Calculated properties

L10 PtZn / PET-OMAD-S (machine-learned potential) / single-crystal elastic constant C44: 80.13 GPa / Poisson's ratio from the Hill-averaged bulk and shear moduli: 0.340 / polycrystalline longitudinal sound velocity: 4.221 km s⁻¹ / aggregate shear-wave velocity VS: 2.081 km s⁻¹ / θD^el: 289.0 K
Hg1 Na1 P1 (space group P6_3mc) / r2SCAN / single-crystal elastic constant C44: 4.76 GPa / Poisson's ratio from the Hill-averaged bulk and shear moduli: 0.312
Hf2 Se10 Ti1 Zr2 (space group R-3m) / SevenNet-l3i5 (machine-learned potential) (remark: doubtful: it relaxed to a cell whose proportions differ from the given one's by over 8%) / single-crystal elastic constant C44: 18.42 GPa
Ge1 O6 Ti1 Zn2 (space group R3) / MACE-MPA-0 (machine-learned potential) / single-crystal elastic constant C44: 23.03 GPa
B2 Co1 Ni1 (space group P4/mmm) / MACE-MPA-0 (machine-learned potential) / single-crystal elastic constant C44: 133.0 GPa / Poisson's ratio from the Hill-averaged bulk and shear moduli: 0.337 / polycrystalline longitudinal sound velocity: 8.473 km s⁻¹ / aggregate shear-wave velocity VS: 4.201 km s⁻¹ / θD^el: 711.8 K
Ga7Sb4As3 (space group R3m) / PET-OMAD-S (machine-learned potential) / single-crystal elastic constant C44: 27.67 GPa / Poisson's ratio from the Hill-averaged bulk and shear moduli: 0.257 / Vickers hardness HV from an empirical formula: 4.617 GPa / polycrystalline longitudinal sound velocity: 4.135 km s⁻¹ / aggregate shear-wave velocity VS: 2.363 km s⁻¹ / θD^el: 263.9 K
Be1 S2 Zn1 (space group P-6m2) / MACE-MPA-0 (machine-learned potential) / single-crystal elastic constant C44: 31.71 GPa
Janus SnSSe / PBE+D3(BJ) / single-crystal elastic constant C44: 11.27 GPa
Fe1 Mn3 Zn4 (space group P4/mmm) / PET-OMat-S (machine-learned potential) / single-crystal elastic constant C44: 95.52 GPa
C1 Cd2 P1 Y1 (space group P4mm) / PET-OMAD-S (machine-learned potential) / single-crystal elastic constant C44: 29.82 GPa / Poisson's ratio from the Hill-averaged bulk and shear moduli: 0.331 / polycrystalline longitudinal sound velocity: 3.923 km s⁻¹ / aggregate shear-wave velocity VS: 1.971 km s⁻¹ / θD^el: 246.3 K
Al2 C3 N3 V8 (space group P3m1) / PET-OMat-S (machine-learned potential) / single-crystal elastic constant C44: 156.7 GPa
Mg6 S7 Zn1 (space group R-3m) / MACE-MPA-0 (machine-learned potential) / single-crystal elastic constant C44: 41.01 GPa / Poisson's ratio from the Hill-averaged bulk and shear moduli: 0.248 / polycrystalline longitudinal sound velocity: 6.647 km s⁻¹ / aggregate shear-wave velocity VS: 3.848 km s⁻¹ / θD^el: 489.0 K